compound  case  functional  remark  QCC C_Q for Zn-67 [MHz]
amorphous InGaZnO4 of low density (4.75 g/cm³)  Zn atom (bonded to 4 O at 1.97 to 2.03 Å), defect-free, quenched sample 4  LAK on r2SCAN geometries  such values missed their lab check; a learned potential made the glass; the sign means little, as η is near 1  19.0